DFT results

* bare Mo(110) slab, MoO2Cl2 adsorbed on a full inhibitor layer of iodoethane (bound by EtI → C2H5* + I*; 2.6 per nm²), surface cell area 1.54 nm², p = 10 Pa: transition-state theory on optB88-vdW//r²SCAN+rVV10 (remark: not checked against measurements; the inhibitors move aside, over an unknown barrier; with estimated vibrations) common logarithm of the fraction of sites occupied by the intact molecule at equilibrium at 400 °C, disregarding reactions 0.0
* bare Cu(111) slab, (1,3-cyclohexadiene)(methylcyclopentadienyl)iridium adsorbed on a full inhibitor layer of aniline (bound by aniline → C6H6N* + ½ H2; 5.4 per nm²), less one molecule per cell,, surface cell area 1.48 nm², p = 10 Pa: transition-state theory on r²SCAN+rVV10 (remark: not checked against measurements; with estimated vibrations) common logarithm of the fraction of sites occupied by the intact molecule at equilibrium at 250 °C, disregarding reactions -9.2
* bare TiN(100) slab, bis(ethylcyclopentadienyl)ruthenium adsorbed on a full inhibitor layer of 1,2-ethanedithiol (bound by ethanedithiol → C2H5S2* + ½ H2; 3.4 per nm²), surface cell area 1.78 nm², p = 10 Pa: transition-state theory on r²SCAN+rVV10 (remark: not checked against measurements; the reference layer relaxed to a lower form; with estimated vibrations) common logarithm of the fraction of sites occupied by the intact molecule at equilibrium at 250 °C, disregarding reactions -6.8
* amorphous SiO2 with 4.1 OH/nm², tetrakis(dimethylamido)molybdenum adsorbed on a full inhibitor layer of bis(dimethylamino)dimethylsilane (bound by SiMe2(NMe2)2 + H* → SiC4H12N* + C2H7N; 2.1 per nm²), less one molecule per cell,, surface cell area 1.45 nm², p = 10 Pa: transition-state theory on HSE06-D3(BJ)//r²SCAN+rVV10 (remark: not checked against measurements; one patch of a glass that a learned potential made; the reference layer relaxed to a lower form; the slab has a lower form; with estimated vibrations) common logarithm of the fraction of sites occupied by the intact molecule at equilibrium at 250 °C, disregarding reactions -7.5
* amorphous Al2O3 with 7.2 OH/nm², Mo(CO)6 adsorbed on a full inhibitor layer of octylphosphonic acid (bound by OctPO3H2 → OctPO3H2*; 4.5 per nm²), surface cell area 1.11 nm², p = 10 Pa: transition-state theory on HSE06-D3(BJ)//r²SCAN+rVV10 (remark: not checked against measurements; one patch of a glass that a learned potential made; the reference layer relaxed to a lower form; the slab has a lower form; with estimated vibrations) common logarithm of the fraction of sites occupied by the intact molecule at equilibrium at 250 °C, disregarding reactions -8.2
* amorphous HfO2 with 6.7 OH/nm², HfCl4 adsorbed on a full inhibitor layer of HCOOH (bound by HCOOH + OH* → CHO2* + H2O; 6.7 per nm²), surface cell area 1.19 nm², p = 10 Pa: transition-state theory on HSE06-D3(BJ)//r²SCAN+rVV10 (remark: not checked against measurements; one patch of a glass that a learned potential made; with estimated vibrations) common logarithm of the fraction of sites occupied by the intact molecule at equilibrium at 250 °C, disregarding reactions -2.7
* bare Ru(0001), dicobalt hexacarbonyl tert-butylacetylene adsorbed on a full inhibitor layer of butanethiol (bound by BuSH → C4H9S* + ½ H2; 5.7 per nm²), less one molecule per cell,, 1.57 nm² cell, gas at 10 Pa: transition-state theory on rev-vdW-DF2//r²SCAN+rVV10 (remark: not checked against measurements; with estimated vibrations) common logarithm of the fraction of sites occupied by the intact molecule at equilibrium at 250 °C, disregarding reactions -9.5
* a-Si3N4 surface bearing 4.3 NH2 groups and 4.3 NH groups per nm², bis(hexafluoroacetylacetonato)copper adsorbed, surface cell area 2.33 nm², p = 10 Pa: transition-state theory on optB88-vdW//r²SCAN+rVV10 (remark: not checked against measurements; a lower, reacted state exists; one patch of a glass that a learned potential made; the slab has a lower form) common logarithm of the fraction of sites occupied by the intact molecule at equilibrium at 250 °C, disregarding reactions 0.0